First-principles data

Task: estimate the DFT-HSE06 result for lithium on the palladium site (LiPd) in Ge1 Ni3 Pd1 Si3 [R3] (1 out of 4).
Answer: density of states N(E) averaged over approximately EF ± 0.4 eV 0.285 states/eV per atom

Q: What does DFT-PBEsol give for Au2 Cu1 [Pnma]?
A: The density of states N(E) averaged over approximately EF ± 0.4 eV is 0.308 states/eV per atom.